polar o-phase (Pca21) ZrO2 (001) film with 2 layers of metal ions and vacuum on both sides, P ∥ c, OH⁻(ads) on the P+ face and H⁺(ads) on the P− face, 1 of each per 27 Å² cell by r²SCAN+rVV10 (remark: not checked against measurements; it may have no barrier to the lower form; only metastable) -> effective coordination number in cation layer 1 (counted from the polarization's positive face) 5.3, effective coordination number in cation layer 2 (counted from the polarization's positive face) 5.6
substrate-free HfO2 film 5 cation layers thick, cut parallel to the (111) plane of the monoclinic P21/c crystal, εxx = εyy = -1.5%, clean slab by r²SCAN+rVV10 (remark: not checked against measurements) -> effective coordination number in cation layer 1 (counted from the surface, mean of both faces) 5.6, effective coordination number in cation layer 2 (counted from the surface, mean of both faces) 6.7, effective coordination number in cation layer 3 (counted from the surface, mean of both faces) 6.7
a free-standing (101) film of 8 cation layers cut from polar orthorhombic (Pca21) Hf0.5Zr0.5O2, polar axis c, Hf and Zr in alternate planes, with 1 × (F⁻ added on the positive face and H⁺ added on the negative face) per 37 Å² cell by r²SCAN+rVV10 (remark: not checked against measurements) -> effective coordination number in cation layer 1 (counted from the polarization's positive face) 5.1, effective coordination number in cation layer 2 (counted from the polarization's positive face) 6.6, effective coordination number in cation layer 3 (counted from the polarization's positive face) 6.8, effective coordination number in cation layer 4 (counted from the polarization's positive face) 6.7, effective coordination number in cation layer 5 (counted from the polarization's positive face) 6.8, effective coordination number in cation layer 6 (counted from the polarization's positive face) 6.8
a free-standing (001) film of 6 cation layers cut from anatase (I41/amd) TiO2, 2×2 cell, with 1 × (O replaced by 2 Cl) on each face per 57 Å² cell by r²SCAN+rVV10 (remark: not checked against measurements) -> effective coordination number in cation layer 1 (counted from the surface, mean of both faces) 4.5, effective coordination number in cation layer 2 (counted from the surface, mean of both faces) 5.9, effective coordination number in cation layer 3 (counted from the surface, mean of both faces) 6.0